Calculated properties

elementary step CH<sub>3</sub>C(O)O* + * → CH<sub>2</sub>C(O)O* + H* on Ru(0001) by r²SCAN+rVV10//rev-vdW-DF2 (remark: the same calculation in rev-vdW-DF2 missed its lab check) => activation barrier relative to the adsorbed reactant 0.75 eV
amorphous oxide with a metal composition of In:Ga:Zn = 2:3:1, nearest metal to an H on metal at an O vacancy holding one H (charge +1) by HSE06 ΔSCF on r²SCAN geometries (remark: not checked against measurements; a learned potential made the glass; without the cell's charged background, about 0.2 eV higher per unit of positive charge; some sites include a lasting rearrangement of the glass) => Ga 2p core-level shift (CLS) averaged over 6 Ga sites and referenced to the mean Ga binding energy in the defect-free film 0.11 eV, lowest shift in Ga 2p core-electron binding energy (ΔCEBE) among 6 gallium sites, measured from the gallium mean in the defect-free film -0.22 eV, E<sub>b</sub>(Ga 2p, highest of 6 Ga sites) − E<sub>b</sub>(Ga 2p, defect-free film mean) 0.26 eV
surface reaction HCOOH(ads) → HCO(ads) + OH(ads) on CO-covered Rh(111) (6.0 CO per nm²), A = 1.01 nm² by rev-vdW-DF2 (remark: this method missed its lab check on clean surfaces' barriers; the barrier may be too high, as the path starts above the reactants' lowest state; any barrier to entering the layer is left out) => energy of the activated complex relative to the reactant in the gas phase -0.22 eV
pristine Co(0001), ordered monolayer of the phosphonic acid C12H27O3P (R-PO(OH)2 → RPO3* + H2, R = dodecyl) by BEEF-vdW on rev-vdW-DF2 geometries (remark: not checked against measurements; a small difference, which magnifies errors) => grafting energy per additional molecule between grafting densities of 3.17 and 3.81 nm⁻² (negative = favourable) -0.1 eV, grafting energy per additional molecule between grafting densities of 3.81 and 4.76 nm⁻² (negative = favourable) -3.1 eV
interstitial H at the Σ3 (111)[1-10] STGB in CsCl-structured RuAl, 3.24 solute atoms/nm² by r²SCAN + Landauer transport (remark: this method missed its lab check on pure metals' clean boundaries; may not be converged) => segregation-induced change in GB specific resistance 0.090 fΩ m², specific resistance 1.59 fΩ m², 1 − T̄ (T̄ = mean electron transmission probability) 68.8 %, area-normalized Landauer conductance 0.4319 ×10¹⁵ S/m²
aqueous Si(OH)3-OZr(OH)3, before any attack on the bond shown by the dash by ωB97M-V/SMD//B3LYP-D4 => bond order (Wiberg) of the Si–O linkage to the departing fragment 0.80, IAO atomic charge at the Si centre 1.95 e, partial charge on the leaving oxygen from intrinsic atomic orbital analysis -0.96 e, E(HOMO) -11.077 eV, E<sub>LUMO</sub> (possibly a diffuse state) 0.472 eV
S substituting for Al at the metastable form of the coincidence interface of Al3Sc(111) with N-terminated wurtzite AlN(000-1), solute in place of Al, 1.5 Å away from the interface plane, areal density one solute per 1.16 nm², 4:13 cell matching, rotation angle 13.9°, AlN in-plane strains of 3.2% and 3.2% by DFT-r2SCAN (remark: not checked against measurements; an idealized interface, with no sites tried inside the AlN; the clean interface may be only metastable; the solute relaxes over 1 Å off that site) => E<sub>seg</sub> relative to a substitutional site in bulk Al<sub>3</sub>Sc (negative if bound) -1.85 eV
(111) γ-surface point halfway along 1/6[11-2] in a random fcc Cu<sub>0.917</sub>Al<sub>0.083</sub> alloy, no solute enrichment or depletion by DFT-r2SCAN (remark: not checked against measurements) => generalized stacking fault energy 160 mJ/m²
gas-phase reaction ZnMe(NHMe) → ZnHMe + HN=CH2 by r²SCAN-D4//PBE0-D3(BJ) (remark: not checked against measurements) => reaction enthalpy ΔH<sub>r</sub> at T = 298 K 124.0 kJ/mol
two-atom system of uncharged Ar and Au in free space, lowest-energy state found, with respect to the isolated atoms by scalar-relativistic CCSD(T) (remark: not checked against measurements) => interatomic potential at 2.8 Å 0.129 eV, interatomic potential at 3 Å 0.051 eV
monoclinic hafnia (P2<sub>1</sub>/c), Y<sub>Hf</sub>–H<sub>i</sub> pair, charge 0, atom: O with 1 H at 0.98 Å, 2 Hf at 2.14 to 2.24 Å, 1 Y at 2.27 Å and 1 O at 2.57 Å, 1.0 Å from the defect by r²SCAN ΔSCF (remark: such values missed their lab check) => O 1s core-level shift relative to the same site in the perfect crystal 2.13 eV, O 1s BE shift referenced to the mean over O sites in the pristine host 1.89 eV, O 1s BE shift due to initial-state effects, relative to the same lattice site in the pristine bulk 1.37 eV, screening contribution to the O 1s binding-energy shift with respect to the corresponding site in the pristine crystal 0.76 eV
dissociation step *CHCHCCHC → *CHCCHC + *CH on the (111) facet of Ni by RPBE//rev-vdW-DF2 (remark: not checked against measurements) => ΔE<sub>rxn</sub> (species adsorbed separately) 0.21 eV
gaseous Sn(O)Me2, name: dimethyloxotin by ωB97M-V without VV10//ωB97X-D3(BJ) (remark: not checked against measurements) => orientationally averaged static electronic polarizability 10.3 Å³
Ti(C6H6)2 adsorbed on Si-terminated C49-TiSi2(021) (axes a < c < b) by detailed balance with unit sticking on r²SCAN+rVV10//rev-vdW-DF2 (remark: the same calculation in rev-vdW-DF2 missed its lab check on binding energies) => log10(k<sub>des</sub>/s⁻¹) at 200 °C 7.4, log10(k<sub>des</sub>/s⁻¹) at 300 °C 9.0, log10(k<sub>des</sub>/s⁻¹) at 400 °C 10.1
Al<sub>7</sub>ScN<sub>8</sub> (Cm), Si<sub>N</sub> center, chemically ordered alloy, host site 2a with 4-fold Al coordination, d<sub>avg</sub> = 1.94 Å, in the growth limit that most favors the defect, μ_Si = 0 eV and μ_N = -2.61 eV vs. the elements by r²SCAN with HSE06 band edges (remark: the host itself is unstable; the chemical potentials are unsure; an unsure finite-size correction; not checked against measurements) => formation energy at the VBM for charge state +7 -3.75 eV, formation energy at the VBM for charge state +6 -3.66 eV, formation energy at the VBM for charge state +4 -2.17 eV, formation energy at the VBM for charge state +3 -0.68 eV
gas-phase dissociative ionization e⁻ + SiMe3(NHMe) → SiMe3 + NHMe⁺ (rearranged) + 2 e⁻ by PBE0-D3(BJ)//ωB97X-D3(BJ) (remark: not checked against measurements) => thermochemical onset at 0 K 10.22 eV
half-Heusler BiNiMg, DFT-r2SCAN optimised crystal structure by LAK + Boltzmann transport with a constant mean free path (remark: not checked against measurements) => orbital contribution to the transverse MR ratio (3-axis avg., B·λ = 100 T·nm) 0.80 %, orbital contribution to the transverse MR ratio (3-axis avg., B·λ = 1000 T·nm) 20 %, ordinary (orbital) longitudinal magnetoresistance averaged over three axes at a field–mean-free-path product of 100 T nm 1.1 %, ordinary (orbital) longitudinal magnetoresistance averaged over three axes at a field–mean-free-path product of 1000 T nm 19 %
AlB2-type tantalum diboride by LAK (remark: not checked against measurements) => ballistic-limit conductance per cross-sectional area, current crossing the (0001) plane 1.35 ×10¹⁵ S/m², ballistic-limit conductance per cross-sectional area, current crossing the (10-10) plane 1.29 ×10¹⁵ S/m², ballistic-limit conductance per cross-sectional area, current crossing the (11-20) plane 1.31 ×10¹⁵ S/m², ballistic-limit conductance per cross-sectional area, current crossing the (10-11) plane 1.31 ×10¹⁵ S/m², ⟨G/A⟩ in the ballistic limit, averaged over all plane normals 1.32 ×10¹⁵ S/m²
the gas-phase dissociation Cu(CNMe) → Cu + CNMe, CNMe: methyl isocyanide by CCSD(T)//ωB97X-D3(BJ) (remark: not checked against measurements) => bond dissociation energy (BDE) at 0 K 0.84 eV
4H-silicon carbide, interstitial As diffusion, path: the lowest for long-range travel within one plane, charge +1 by DFT-r2SCAN (remark: a change of spin could lower the barrier; a rival form or path lies close; the supercell may bias an open shell's anisotropy; not checked against measurements) => slope of migration energy vs. tensile biaxial strain in the (001) plane 35 meV/%, lowest (signed) strain coefficient of the migration energy among orientations, under uniaxial tension along [100] 10 meV/%, upper limit over orientations of the slope of hopping barrier versus tensile strain, uniaxial loading along [100] 23 meV/%
interstitial hydrogen close to the interface of nitridated SiO<sub>2</sub> on the polar faces of 4H-SiC, 1.0 Å into the 4H-SiC from interface 1, the Si face, (0001), of 4H-SiC against nitrided SiO2, bonded to 1 C + 1 Si at charge +1, bonded to 2 Si at charge -1 by TASK (remark: one site in one model; a metastable level in HSE06; its depth differs with its charge; the same calculation in HSE06 missed its lab check) => (0/-1) charge transition level above the VBM of 4H-SiC 1.30 eV
two-atom system of uncharged Ge and Os in free space, collision: head-on, energy: CM frame, electronic state: lowest found by scalar-relativistic Hartree-Fock (remark: not checked against measurements; lacks spin-orbit coupling, which matters here) => distance of closest approach at 1 eV 1.922 Å, distance of closest approach at 3 eV 1.827 Å, distance of closest approach at 10 eV 1.638 Å, distance of closest approach at 30 eV 1.412 Å, distance of closest approach at 100 eV 1.139 Å
(100)-oriented freestanding β-Ga<sub>2</sub>O<sub>3</sub> (C2/m) film 6 cation layers thick, indices based on a 12.2 × 3.0 × 5.8 Å unit cell, 2×1 supercell, coverage of 4 H<sub>2</sub>O per 35 Å² on each side by one-shot HSE06 on r²SCAN+rVV10 orbitals and geometries (remark: not checked against measurements) => energy relative to the bulk β (C2/m) phase and free H2O at 0 K -87.3 meV per cation
RhAl (rhodium aluminide) (Pm-3m), freestanding 0.42-nm-thick (110)-oriented thin film, 2 monolayers by DFT-r2SCAN => relaxed interlayer spacing d_1,2 (layers numbered from the top) 2.048 Å
Ir(111) surface with a 1/4 ML (2×2) oxygen overlayer in fcc hollow sites, Ta atom (bonded to 5 N) of intact adsorbed Ta(NMe2)5, adsorption density 0.98 nm⁻² by r²SCAN on r²SCAN+rVV10 geometries (remark: at best metastable, as a reacted form is lower) => Bader effective charge of tantalum in the ground state 2.56 e, Bader atomic charge q(Ta) in the core-hole final state, hole charge counted 2.22 e, Bader electron gain ΔN of the adsorbate in response to core ionization (overestimates the transferred charge) 0.72
gas-phase reaction W(NtBu)2(NMe2)2 + H2O → W(NtBu)2(NMe2)(OH) + HNMe2 by r²SCAN-D4//PBE0-D3(BJ) (remark: not checked against measurements) => reaction enthalpy ΔH<sub>r</sub> at T = 298 K -18.2 kJ/mol
amorphous SiO2 with 4.1 OH per nm², reaction O-H* + SiH2(NEt2)2 → O-SiH(NEt2)2* + H2 (SiH2(NEt2)2 = bis(diethylamino)silane), 1.45 nm² cell, gas at 10 Pa by transition-state theory on ωB97M-V//r²SCAN+rVV10 (remark: r2SCAN+rVV10 missed its lab check on sticking probabilities; one patch of a glass that a learned potential made; the adsorbed and transition states count from slightly different forms of the surface; the slab has a lower form; with estimated vibrations) => log10 of the forward rate constant from the adsorbed state (s⁻¹) at 250 °C -3.0
polar orthorhombic (Pca21) Hf0.5Zr0.5O2 with Y on 6.25% of the cation sites and compensating vacancies on 1.56% of the O sites, (001) film at 0% biaxial strain, one quasi-random Hf15Zr15Y2O63 cell, uniform polarization reversal with the polar and spacer layers swapping roles by DFT (LDA) (remark: not checked against measurements) => polarisation switching barrier 45.7 meV per formula unit, ΔE between final and initial polarization states, E<sub>final</sub> − E<sub>initial</sub>, with dopants kept on their original sites 18.7 meV per formula unit, spontaneous polarization P<sub>s</sub> (half the switched charge along c) 51.1 μC cm⁻²
gas-phase reaction In(NCO)3 → In(NCO)2 + NCO by a collision-limit estimate on CCSD(T)//PBE0-D3(BJ) (remark: not checked against measurements) => log10 of an upper bound on the high-pressure rate constant in s⁻¹ at 200 °C -19.5, log10 of an upper bound on the high-pressure rate constant in s⁻¹ at 300 °C -12.8, log10 of an upper bound on the high-pressure rate constant in s⁻¹ at 400 °C -8.1
the gas-phase reaction CH3C(CH3)NC(CH3)O → CH3C(CH3)N + CH3CO by ωB97M(2)//PBE0-D3(BJ) (remark: not checked against measurements) => reaction enthalpy Δ<sub>r</sub>H at T = 298 K 323.1 kJ/mol
aqueous silicon–silicon bond oxidation in the Si(OH)<sub>2</sub>F–SiH<sub>3</sub> cluster model of Si with peracetic acid as the oxidizer, reactants plus 3 explicit H2O, etchant conc. 1 M, multistep oxidative route by PBE0-D3(BJ)/SMD//B3LYP-D4 (remark: this method missed its lab check; the change with temperature is unreliable) => log10 of the Eyring rate constant per bond (s⁻¹) at 80 °C and 1 M etchant 3.5
solid Cu(C7H12NS2)2 (C7H12NS2 has SMILES S=C([S-])N1CCCCCC1), P21/c molecular crystal with 2 formula units in the primitive unit cell by r²SCAN+rVV10//rev-vdW-DF2 (remark: the same calculation in rev-vdW-DF2 missed its lab check on differences between like compounds) => electronic sublimation energy (no vibrational corrections) 193.8 kJ/mol, molar enthalpy of sublimation at T = 298 K, taken as the electronic sublimation energy minus 2RT 188.8 kJ/mol